Computed values

Calculations on Ba2FePtO6 (space group Fm-3m) (-0.8% biaxial strain in the (110) plane) with OFR2 yield a net magnetic moment μ of 0.6 μB/atom.
Calculations on CsSrCO3F (space group P-6m2) (-1% biaxial strain in the (11-20) plane) with DFT (r2SCAN) yield an E(ε) − E(0) of 1.306 meV atom⁻¹ and an average in-plane normal stress (+ tensile, − compressive) of -0.976 GPa.